Simulation summary

Ta2BiInO8 (P-1, triclinic), -1.6% biaxial strain in the (001) plane by r²SCAN -> E(ε) − E(0) 5.370 meV/atom, average in-plane stress (tensile positive) -4.277 GPa
Al2O3 (R3m, rhombohedral), +1.5% biaxial strain in the (0001) plane by GGA-PBEsol -> E(ε) − E(0) 6.614 meV/atom, average in-plane stress (tensile positive) 7.688 GPa
Mg3BN3 (P4/mmm), +2.4% uniaxial strain along [001] by r²SCAN -> E(ε) − E(0) 4.897 meV/atom, applied uniaxial stress (σ > 0 for tension) 6.062 GPa
NbRbSe3 (Cmc2_1, orthorhombic), +2% biaxial strain in the (001) plane by GGA-PBEsol -> E(ε) − E(0) 2.660 meV/atom, average in-plane stress (tensile positive) 0.722 GPa
Pt2Mn3 (P4/mmm, tetragonal), -1% uniaxial strain along [100] by PET-OMat-S (machine-learned potential) (remark: not the ground state) -> E(ε) − E(0) 0.636 meV/atom, applied uniaxial stress (σ > 0 for tension) -1.349 GPa
2H-SiC (P63mc), +0.75% biaxial strain in the (11-20) plane by r²SCAN -> E(ε) − E(0) 2.037 meV/atom, average in-plane stress (tensile positive) 4.267 GPa
2H-Si, -1% biaxial strain in the (11-20) plane by GGA-PBEsol -> E(ε) − E(0) 2.697 meV/atom, average in-plane stress (tensile positive) -2.166 GPa
Pb5S3Se2 (R-3m, rhombohedral), -4.5% uniaxial strain along [0001] by SevenNet-l3i5 (machine-learned potential) -> E(ε) − E(0) 7.071 meV/atom, applied uniaxial stress (σ > 0 for tension) -1.702 GPa
c-BN, +1% biaxial strain in the (111) plane by LDA -> E(ε) − E(0) 3.870 meV/atom, average in-plane stress (tensile positive) 10.57 GPa
AgSrSCl (P4/nmm, tetragonal), -1.2% uniaxial strain along [001] by GGA-PBEsol -> E(ε) − E(0) 0.424 meV/atom, applied uniaxial stress (σ > 0 for tension) -0.508 GPa
AlGa2NAs2 (Imm2), +2.25% uniaxial strain along [100], other dimensions held by GGA-PBEsol -> E(ε) − E(0) 5.108 meV/atom, applied uniaxial stress (σ > 0 for tension) 3.998 GPa
GeSi3 (P3m1, trigonal), -2.4% biaxial strain in the (0001) plane by GGA-PBEsol -> E(ε) − E(0) 16.66 meV/atom, average in-plane stress (tensile positive) -5.587 GPa
AlGa2NP2 (I-4m2, tetragonal), -2.4% biaxial strain in the (001) plane by rSCAN -> E(ε) − E(0) 11.29 meV/atom, average in-plane stress (tensile positive) -4.455 GPa
c-Zr3N4 (I-43d, cubic), +2% biaxial strain in the (001) plane, other dimensions held by Hartree-Fock -> E(ε) − E(0) 5.209 meV/atom, average in-plane stress (tensile positive) 2.494 GPa
Cd4S3Se (I4/mmm, tetragonal), -1% uniaxial strain along [100] by MACE-MPA-0 (machine-learned potential) -> E(ε) − E(0) 0.588 meV/atom, applied uniaxial stress (σ > 0 for tension) -0.878 GPa
ZrTiPt2Si2 (P-4m2), -1.6% biaxial strain in the (100) plane by r2SCAN+D3(BJ) -> E(ε) − E(0) 9.142 meV/atom, average in-plane stress (tensile positive) -5.305 GPa
WP2 (Cmc21), +2% biaxial strain in the (001) plane by PET-OMAD-S (machine-learned potential) -> E(ε) − E(0) 12.45 meV/atom, average in-plane stress (tensile positive) 6.808 GPa
Cs4AuCuAs2 (C2/m), +1.5% uniaxial strain along [100], other dimensions held by GGA-PBEsol -> E(ε) − E(0) 0.735 meV/atom, applied uniaxial stress (σ > 0 for tension) 0.455 GPa
NbAlO4 (I-4m2, tetragonal), +2% biaxial strain in the (001) plane, other dimensions held by GGA-PBEsol -> E(ε) − E(0) 12.26 meV/atom, average in-plane stress (tensile positive) 8.618 GPa
TiN, +2.4% shear strain between [001] and [110] by PET-OMAD-S (machine-learned potential) -> E(ε) − E(0) 2.211 meV/atom, σ_shear 3.138 GPa
Mn2CoAl (F-43m), +3% shear strain between [110] and [001] by r2SCAN+rVV10 -> E(ε) − E(0) 4.414 meV/atom, σ_shear 3.682 GPa
Cr3Ge (Pm-3n, cubic), -4.5% biaxial strain in the (111) plane, other dimensions held by CHGNet 0.3.0 (machine-learned potential) -> E(ε) − E(0) 78.67 meV/atom, average in-plane stress (tensile positive) -29.07 GPa
M'-TaYO4 (P2/c, monoclinic), -2% biaxial strain in the (100) plane by GGA-PBEsol -> E(ε) − E(0) 8.731 meV/atom, average in-plane stress (tensile positive) -5.942 GPa
Ti2CSi MAX phase, +1.5% biaxial strain in the (0001) plane by optB86b-vdW -> E(ε) − E(0) 5.567 meV/atom, average in-plane stress (tensile positive) 4.598 GPa